DFT results

monoclinic AcO12Pu3Tl2 (C2/m) / r2SCAN+U / nearest neighbours (Pu–O) 1.83 Å / nearest neighbours (Tl–O) 2.63 Å / nearest neighbours (Ac–O) 2.66 Å
LaPtAl4Ge2 (R-3m) / DFT (r2SCAN) / states at the Fermi level 0.18 per eV per atom
tetragonal La2MnNZn (P4/mmm) / DFT (r2SCAN) / interband ε2 (3 eV) 7.7 / interband ε2 (5 eV) 5.9
tetragonal Rh2TeY5 (I4/mcm) / DFT (r2SCAN) / wavelength (dip in reflectance) 400 nm / reflectance (dip in reflectance) 42 %